Computed values

| compound | symmetry | system | functional | result |
|---|---|---|---|---|
| C8H8NO9Pr | #2 | (1-10) facet, terminated by a half-occupied layer of H, with C, H, HO, 2 H, CO, C and CHO3 beneath | r²SCAN+rVV10 | out-of-plane displacement of outer hydrogen atoms (positive away from the slab centre) -0.43 Å |
| Y6PtS5 | C2/m | (10-1) surface, ending in Y6PtS5 over Y6PtS5 | DFT-r2SCAN | out-of-plane displacement of outer sulfur atoms (positive away from the slab centre) 0.09 Å; out-of-plane displacement of outer platinum atoms (positive away from the slab centre) 0.03 Å |
| LaMnIrSi2 | #119 | (001) facet, terminated by a half-occupied layer of La, with Si beneath | DFT-r2SCAN | out-of-plane displacement of outer lanthanum atoms (positive away from the slab centre) -0.25 Å |
| Ba2CaCu2HgO6 | #123 | (103) facet, O-terminated, with O and Ba beneath | DFT-r2SCAN | out-of-plane displacement of outer oxygen atoms (positive away from the slab centre) -0.60 Å |
| Sc3S2 | #166 | (01-15) facet, Sc-terminated, with S, Sc and S beneath | DFT-r2SCAN | out-of-plane displacement of outer scandium atoms (positive away from the slab centre) -0.26 Å |
| Na2RuO3 | #15 | (111) facet, O-terminated, with O beneath | DFT-r2SCAN | out-of-plane displacement of outer oxygen atoms (positive away from the slab centre) -0.02 Å |
| C3H9Cl3MnN2O2 | Pca21 | (100) surface, ending in H over H | r²SCAN+U+rVV10 | out-of-plane displacement of outer hydrogen atoms (positive away from the slab centre) -0.29 Å |
| Li2EuGeS4 | #121 | (100) facet, terminated by 2 S, with Li2EuGe beneath | DFT-r2SCAN | out-of-plane displacement of outer sulfur atoms (positive away from the slab centre) 0.09 Å |
| BaAg2SiS4 | I222 | (001) surface, ending in Ag over 2 S | DFT-r2SCAN | out-of-plane displacement of outer silver atoms (positive away from the slab centre) -0.41 Å |
| BaPt2Si2 | #15 | (001) facet, Si-terminated, with Pt beneath | DFT-r2SCAN | out-of-plane displacement of outer silicon atoms (positive away from the slab centre) -0.21 Å |
| ZrS | P4/nmm | (001) surface, ending in S over Zr | DFT-r2SCAN | out-of-plane displacement of outer sulfur atoms (positive away from the slab centre) 0.04 Å |
| Ba2LaAlTe5 | #36 | (100) facet, Ba2LaAlTe5-terminated, with Ba2LaAlTe5 beneath | r²SCAN+rVV10 | out-of-plane displacement of outer lanthanum atoms (positive away from the slab centre) -0.19 Å; out-of-plane displacement of outer barium atoms (positive away from the slab centre) -0.22 Å; out-of-plane displacement of outer aluminum atoms (positive away from the slab centre) -0.57 Å |
| Sc4SiTe3 | #13 | (10-1) facet, Sc-terminated, with Sc2SiTe3 beneath | DFT-r2SCAN | out-of-plane displacement of outer scandium atoms (positive away from the slab centre) -0.41 Å |
| monoclinic Y2MoO6 | - | (100) facet, O-terminated, with O and Y beneath | DFT-r2SCAN | out-of-plane displacement of outer oxygen atoms (positive away from the slab centre) 0.03 Å |
| Al2SeS2 | #109 | (100) facet, Al-terminated, with a half-occupied layer of S and Al2Se2S2 beneath | r²SCAN+rVV10 | out-of-plane displacement of outer aluminum atoms (positive away from the slab centre) -1.56 Å |
| CuMoO4-III | - | (101) facet, O-terminated, with O beneath | DFT-r2SCAN | out-of-plane displacement of outer oxygen atoms (positive away from the slab centre) 0.00 Å |